1. Pt₉Pd₆IrP₂ (space group #8): DFT-r2SCAN planar-surface αs 29 %, plasmonic quality factor −ε1/ε2 at 633 nm 0.59, optical reflectance for 633 nm light 69 %, daylight transmittance at a film thickness of 10 nm 20 %, absolute reflectance anisotropy between polarizations at 633 nm 8 points, plasma frequency anisotropy ωp,mid/ωp,max along the principal axes 0.92
2. PdCa₂SiC₆ (space group #187): DFT-r2SCAN planar-surface αs 44 %, plasmonic quality factor −ε1/ε2 at 800 nm 1.40, optical reflectance for 800 nm light 64 %, daylight transmittance at a film thickness of 10 nm 62 %, absolute reflectance anisotropy between polarizations at 800 nm 59 points
3. CaGe₄Sb₃Te₂ (space group #166): DFT-r2SCAN planar-surface αs 27 %, plasmonic quality factor −ε1/ε2 at 532 nm 0.81, optical reflectance for 532 nm light 74 %, daylight transmittance at a film thickness of 10 nm 11 %, absolute reflectance anisotropy between polarizations at 532 nm 6 points
4. Al₃AuMg₂ (space group #166): DFT-r2SCAN planar-surface αs 19 %, plasmonic quality factor −ε1/ε2 at 300 nm 1.85, optical reflectance for 300 nm light 76 %, daylight transmittance at a film thickness of 10 nm 20 %, absolute reflectance anisotropy between polarizations at 300 nm 5 points, plasma frequency anisotropy ωp,mid/ωp,max along the principal axes 1
5. Ni₂SrSi₂ (space group #139): DFT-r2SCAN planar-surface αs 34 %, plasmonic quality factor −ε1/ε2 at 633 nm 0.77, optical reflectance for 633 nm light 68 %, absolute reflectance anisotropy between polarizations at 633 nm 10 points, plasma frequency anisotropy ωp,mid/ωp,max along the principal axes 1
6. VZrP (space group #62): DFT-r2SCAN planar-surface αs 43 %, plasmonic quality factor −ε1/ε2 at 450 nm 0.00, optical reflectance for 450 nm light 50 %, absolute reflectance anisotropy between polarizations at 450 nm 3 points
7. Sn₂Mg₂Ca (space group #139): DFT-r2SCAN planar-surface αs 33 %, plasmonic quality factor −ε1/ε2 at 300 nm 1.08, optical reflectance for 300 nm light 66 %, daylight transmittance at a film thickness of 10 nm 21 %
8. ordered Ba₀.₅Sr₀.₅Mg₂ (space group #186): DFT-r2SCAN planar-surface αs 29 %, plasmonic quality factor −ε1/ε2 at 633 nm 1.45, optical reflectance for 633 nm light 74 %, daylight transmittance at a film thickness of 10 nm 42 %, absolute reflectance anisotropy between polarizations at 633 nm 4 points
9. Pt₄Pd₃Ir₃H₂ (space group #115): DFT-r2SCAN planar-surface αs 20 %, plasmonic quality factor −ε1/ε2 at 633 nm 1.05, optical reflectance for 633 nm light 77 %, daylight transmittance at a film thickness of 10 nm 18 %, absolute reflectance anisotropy between polarizations at 633 nm 4 points, avg. imaginary dielectric constant from band-to-band transitions (800–2500 nm) 82.6
10. Rh₂CsP₂ (space group #139): DFT-r2SCAN planar-surface αs 63 %, plasmonic quality factor −ε1/ε2 at 633 nm 0.00, optical reflectance for 633 nm light 30 %
11. Sr3Pt (space group Cmcm): DFT-r2SCAN planar-surface αs 42 %, plasmonic quality factor −ε1/ε2 at 633 nm 0.71, optical reflectance for 633 nm light 60 %, daylight transmittance at a film thickness of 10 nm 53 %, absolute reflectance anisotropy between polarizations at 633 nm 8 points, avg. imaginary dielectric constant from band-to-band transitions (800–2500 nm) 30.8
12. AlZrAu₂ (space group #225): DFT-r2SCAN planar-surface αs 43 %, plasmonic quality factor −ε1/ε2 at 633 nm 0.07, optical reflectance for 633 nm light 57 %, daylight transmittance at a film thickness of 10 nm 23 %, absolute reflectance anisotropy between polarizations at 633 nm 0 points, plasma frequency anisotropy ωp,mid/ωp,max along the principal axes 1
13. SrPt2Al2 (space group I4/mmm): DFT-r2SCAN planar-surface αs 30 %, plasmonic quality factor −ε1/ε2 at 633 nm 1.10, optical reflectance for 633 nm light 74 %, daylight transmittance at a film thickness of 10 nm 35 %, absolute reflectance anisotropy between polarizations at 633 nm 6 points, avg. imaginary dielectric constant from band-to-band transitions (800–2500 nm) 33.3
14. PdCa (space group #63): DFT-r2SCAN planar-surface αs 43 %, plasmonic quality factor −ε1/ε2 at 633 nm 0.50, optical reflectance for 633 nm light 58 %, daylight transmittance at a film thickness of 10 nm 40 %
15. Cd₅AuMg₂Li₂ (space group #166): DFT-r2SCAN planar-surface αs 18 %, plasmonic quality factor −ε1/ε2 at 300 nm 1.68, optical reflectance for 300 nm light 68 %, daylight transmittance at a film thickness of 10 nm 19 %, absolute reflectance anisotropy between polarizations at 300 nm 3 points, plasma frequency anisotropy ωp,mid/ωp,max along the principal axes 1
16. YMo6Se8 (space group R-3): DFT-r2SCAN planar-surface αs 60 %, plasmonic quality factor −ε1/ε2 at 633 nm 0.00, optical reflectance for 633 nm light 44 %, daylight transmittance at a film thickness of 10 nm 28 %, absolute reflectance anisotropy between polarizations at 633 nm 4 points, plasma frequency anisotropy ωp,mid/ωp,max along the principal axes 0.45
17. Mg2Au2Sn (space group P-3m1): DFT-r2SCAN planar-surface αs 36 %, plasmonic quality factor −ε1/ε2 at 633 nm 0.03, optical reflectance for 633 nm light 61 %, daylight transmittance at a film thickness of 10 nm 16 %, absolute reflectance anisotropy between polarizations at 633 nm 16 points, plasma frequency anisotropy ωp,mid/ωp,max along the principal axes 1
18. Ga₃NiY₂ (space group #156): DFT-r2SCAN planar-surface αs 44 %, plasmonic quality factor −ε1/ε2 at 633 nm 0.00, optical reflectance for 633 nm light 58 %, daylight transmittance at a film thickness of 10 nm 23 %, absolute reflectance anisotropy between polarizations at 633 nm 11 points, avg. imaginary dielectric constant from band-to-band transitions (800–2500 nm) 35.3
19. PdLiNa (space group #62): DFT-r2SCAN planar-surface αs 35 %, plasmonic quality factor −ε1/ε2 at 633 nm 0.83, optical reflectance for 633 nm light 61 %, daylight transmittance at a film thickness of 10 nm 49 %
20. Al₃Cu₂Ca (space group #191): DFT-r2SCAN planar-surface αs 36 %, plasmonic quality factor −ε1/ε2 at 800 nm 0.04, optical reflectance for 800 nm light 62 %, daylight transmittance at a film thickness of 10 nm 19 %, absolute reflectance anisotropy between polarizations at 800 nm 11 points, plasma frequency anisotropy ωp,mid/ωp,max along the principal axes 1
21. CoTaSi (space group #62): r²SCAN+rVV10 planar-surface αs 45 %, plasmonic quality factor −ε1/ε2 at 633 nm 0.00, optical reflectance for 633 nm light 52 %, daylight transmittance at a film thickness of 10 nm 20 %, absolute reflectance anisotropy between polarizations at 633 nm 8 points, plasma frequency anisotropy ωp,mid/ωp,max along the principal axes 0.84
22. Re₂HfSi (space group #225): DFT-r2SCAN planar-surface αs 45 %, plasmonic quality factor −ε1/ε2 at 800 nm 0.75, optical reflectance for 800 nm light 58 %, daylight transmittance at a film thickness of 10 nm 49 %
23. Sc2Au2Sn (space group P4/mbm): DFT-r2SCAN planar-surface αs 38 %, plasmonic quality factor −ε1/ε2 at 633 nm 0.00, optical reflectance for 633 nm light 60 %, daylight transmittance at a film thickness of 10 nm 18 %, absolute reflectance anisotropy between polarizations at 633 nm 2 points, plasma frequency anisotropy ωp,mid/ωp,max along the principal axes 0.45
24. Ni2SbTe2 (space group P63/mmc): r²SCAN+rVV10 planar-surface αs 41 %, plasmonic quality factor −ε1/ε2 at 633 nm 0.07, optical reflectance for 633 nm light 59 %, daylight transmittance at a film thickness of 10 nm 21 %, absolute reflectance anisotropy between polarizations at 633 nm 10 points, plasma frequency anisotropy ωp,mid/ωp,max along the principal axes 1
25. CoLuC (space group #131): r²SCAN+rVV10 planar-surface αs 52 %, plasmonic quality factor −ε1/ε2 at 633 nm 0.00, optical reflectance for 633 nm light 47 %
26. In2NbMoS4 (space group Pmm2): DFT-r2SCAN planar-surface αs 52 %, plasmonic quality factor −ε1/ε2 at 633 nm 0.00, optical reflectance for 633 nm light 39 %, daylight transmittance at a film thickness of 10 nm 34 %
27. NaCaPt2P2 (space group P-6m2): r²SCAN+rVV10 planar-surface αs 42 %, plasmonic quality factor −ε1/ε2 at 633 nm 1.01, optical reflectance for 633 nm light 56 %
28. Ti2NbSb (space group P42/mmc): DFT-r2SCAN planar-surface αs 41 %, plasmonic quality factor −ε1/ε2 at 633 nm 0.04, optical reflectance for 633 nm light 58 %, daylight transmittance at a film thickness of 10 nm 20 %
29. Sn12As2P7 (space group P-3m1): DFT-r2SCAN planar-surface αs 31 %, plasmonic quality factor −ε1/ε2 at 633 nm 0.14, optical reflectance for 633 nm light 68 %, daylight transmittance at a film thickness of 10 nm 9 %, absolute reflectance anisotropy between polarizations at 633 nm 1 points, plasma frequency anisotropy ωp,mid/ωp,max along the principal axes 1
30. NiAs-type titanium(II) selenide: DFT-r2SCAN planar-surface αs 51 %, daylight transmittance at a film thickness of 200 nm 0.0 %
31. PdGa (space group Pm-3m): DFT-r2SCAN planar-surface αs 31 %, plasmonic quality factor −ε1/ε2 at 633 nm 0.80, optical reflectance for 633 nm light 62 %, daylight transmittance at a film thickness of 10 nm 41 %, absolute reflectance anisotropy between polarizations at 633 nm 0 points, avg. imaginary dielectric constant from band-to-band transitions (800–2500 nm) 18.4
32. InAu₂Sc (space group #225): DFT-r2SCAN planar-surface αs 35 %, plasmonic quality factor −ε1/ε2 at 633 nm 0.66, optical reflectance for 633 nm light 65 %, daylight transmittance at a film thickness of 10 nm 32 %